- 4H-silicon carbide, Co-on-C substitution (Co_{C}), polytype 4H, site C(k), defect charge -1, Co relaxed off-site (akin to interstitial + adjacent vacancy), scattering by free carriers excluded, direction-averaged: PBEsol (partly with r2SCAN force constants) + T-matrix and Boltzmann transport (remark: the same calculation in r2SCAN missed its lab check on dopants that give free carriers; the defect's scattering is probably a little low; from a small supercell, whose images affect the defect strongly) threshold defect concentration (lowering the lattice thermal conductivity at 300 K by 10%) 1.4e+18 cm⁻³, threshold defect concentration (lowering the lattice thermal conductivity at 300 K by 50%) 2.7e+19 cm⁻³
- silicon-I, Mg interstitial (Mg_{i}), most stable geometry for each charge state: DFT-HSE06 (remark: one charge would lose its carrier to a band) transition level above valence band (+1/0) 1.14 eV, pressure coefficient of the transition level's height above the valence band (+1/0) -13 meV/GPa, pressure coefficient of the transition level's depth below the conduction band (+1/0) -5 meV/GPa; vs experiment: Si (Fd-3m): defect level below the conduction band 0.1075 eV (for Mg, donor, interstitial Mg(0))
- gas-phase formation of IrF5I and SiH2FI from IrF6 and SiH2I2 via ligand exchange: r2SCAN-D4//ωB97X-D3(BJ) (remark: not checked against measurements; strong spin-orbit coupling is left out) reaction enthalpy at 298 K -121.8 kJ/mol
- reaction of HCl with the hafnium silicate model compound Hf(OH)3-OSi(OH)3 to break the Hf–O bond under aqueous conditions, 3 additional explicit water molecules, 1 M preassociated etchant, incoming ligand binds to the metal first: LC-ωPBE-D3(BJ)/SMD//B3LYP-D4 (remark: this method missed its lab check; includes the metal's uptake of water; the metal may hold too few waters; forms with a further bridge, which can be much lower, were left out) Gibbs energy of the reactant complex relative to the separated reactants (25 °C) -84.6 kJ/mol, Gibbs energy of the first transition state relative to the separated reactants (Hf-Cl forms, 25 °C) -37.8 kJ/mol, Gibbs energy of the first intermediate relative to the separated reactants (with the bond whole and a new group other than water on the metal, 25 °C) -73.9 kJ/mol, Gibbs energy of the second transition state relative to the separated reactants (2 H transfers, 25 °C) -32.1 kJ/mol, Gibbs energy of the second intermediate relative to the separated reactants (with the bond whole and a new group other than water on the metal, 25 °C) -38.0 kJ/mol, Gibbs energy of the product complex relative to the separated reactants (25 °C) -53.5 kJ/mol
- a shorted capacitor of polar (Pca21) Hf0.5Zr0.5O2 (001) between W(110) electrodes, 8 cation planes thick, ordered alloy, bcc W strained to fit the film, abrupt single-domain model, polarization counted from cubic fluorite, with 1 O removed for each outermost cation at its top interface, polarized away from the top interface: LDA on r2SCAN+rVV10 geometries (remark: not checked against measurements) out-of-plane electric field in the film (negative if it opposes the polarization) 2.1 MV/cm
- OH-terminated amorphous SiO2 (4.1 OH nm⁻²), reaction [C4H12NSi]* + Ru(acac)2(CO)2 → [C4H12NSi]Ru(acac)2(CO)* + CO (Ru(acac)2(CO)2 = bis(acetylacetonato)dicarbonylruthenium) at a full inhibitor layer of bis(dimethylamino)dimethylsilane (bound by SiMe2(NMe2)2 + H* → SiC4H12N* + C2H7N; 2.1 per nm²), cell footprint 1.45 nm², gas pressure set to 10 Pa: transition-state theory on ωB97M-V//r2SCAN+rVV10 (remark: not checked against measurements; one patch of a glass that a learned potential made; the slab has a lower form; with estimated vibrations) log10 of the net rate per site in s⁻¹, ignoring competing reactions (150 °C) -16.0, log10 of the net rate per site in s⁻¹, ignoring competing reactions (250 °C) -13.7, log10 of the net rate per site in s⁻¹, ignoring competing reactions (350 °C) -12.1
- formation of MoO* and N(CH3)2* from MoO(N(CH3)2)* on the (110)-oriented Mo surface: rev-vdW-DF2 (remark: this method puts whole depositions too far uphill) reaction energy (each species adsorbed separately) 0.39 eV
- aluminum nitride (P6_3mc), cleavage fracture on (11-20) planes, wurtzite phase, interplanar distance 1.55 Å at the cut, each surface terminated by Al and N: HSE06 on r2SCAN geometries (remark: not checked against measurements) relaxed work of separation (both faces together, in the 1×1 cell) 4.88 J/m²
- Zr solute at the Σ5(310)[001] STGB in fcc Cu, area per solute atom of 0.81 nm²: RPBE (remark: the same calculation in r2SCAN missed its lab check) segregation energy from a substitutional site in bulk Cu (negative if bound) (most stable site) -1.40 eV
- a 5-layer stack of BN in Ab Ca Bc Cb Ba stacking, sites lettered from the bottom, anions in capitals: rev-vdW-DF2 (remark: not checked against measurements) mean electrostatic potential at layer 2's atoms minus layer 1's (from the bottom) -108.2 mV, mean electrostatic potential at layer 3's atoms minus layer 2's (from the bottom) -137.1 mV, mean electrostatic potential at layer 4's atoms minus layer 3's (from the bottom) -1.4 mV, mean electrostatic potential at layer 5's atoms minus layer 4's (from the bottom) 105.0 mV
- a single Ir adatom at an A step (with a square microfacet), with Ag in every second site of its edge, of Ir(111): transition-state theory on r2SCAN+rVV10 (remark: this method missed its lab check on barriers; the adatom is metastable, as it's lower once it enters or rearranges the surface; the added element's arrangement is assumed) rate per path of hopping on the terrace (25 °C) 580 s⁻¹, rate per path of hopping on the terrace (100 °C) 53000 s⁻¹, rate per path of hopping on the terrace (250 °C) 8.9e+06 s⁻¹, rate per path of hopping on the terrace (400 °C) 1.5e+08 s⁻¹
- gas-phase dissociative ionization e⁻ + ZnH(tBu) → Zn(tBu)⁺ + H + 2 e⁻: B2GP-PLYP-D3(BJ)//ωB97X-D3(BJ) (remark: not checked against measurements) thermochemical threshold energy at 0 K 9.60 eV